With revTPSS, we obtain for Heusler YPd₂Sn a density of states within about 0.2 eV of the Fermi level of 0.496 states/eV per atom and a mean Fermi velocity of 5.067 10⁵ m/s.
With r²SCAN, we obtain for NaNSe₃ [R-3c] a density of states within about 0.2 eV of the Fermi level of 0.710 states/eV per atom.
Calculations on B2 ScRu [Pm-3m] with GGA-PBEsol yield a density of states within about 0.2 eV of the Fermi level of 0.903 states/eV per atom, a mean Fermi velocity of 5.317 10⁵ m/s, a Drude plasma energy (mean over directions) of 7.551 eV and a resistivity times mean free path, ρλ (mean over directions) of 6.215 10⁻¹⁶ Ω m².
With GGA-PBEsol, we obtain for Ta₃AlC [Pm-3m] a density of states within about 0.2 eV of the Fermi level of 1.307 states/eV per atom, a shear modulus (Hill average) of 17.04 GPa, a Young's modulus (Hill average) of 49.85 GPa, an elastic constant C11 of 255.4 GPa, an elastic constant C12 of 203.0 GPa and an elastic constant C44 of 12.68 GPa.